DFT results

When a neutral Se-on-In antisite (site 1 of 3) in a sheet of In7GaSe8 (32-atom cell) is calculated with r2SCAN meta-GGA, the total magnetization of the cell is 1 μB and the maximum site-projected spin moment is 0.429 μB.
We ran r2SCAN meta-GGA on As substituting for P in BaIr8P4 (space group P-1) (1 in 8) and found that its ΔE_sub is 1.0 eV.